Simulation summary

According to r2SCAN+rVV10, CsOsHBr6 (No. 2) has an energy above hull of 36 meV/atom, a cohesive energy of 2.94 eV/atom, a density of 5.18 g/cm³ and a formation energy with spin-orbit coupling of -0.657 eV/atom.
According to r2SCAN+rVV10, Ba3Sr3Sb2P4 (P-62m) has an energy above hull of 35 meV/atom, a cohesive energy of 3.91 eV/atom, a density of 4.30 g/cm³ and a formation energy with spin-orbit coupling of -1.220 eV/atom.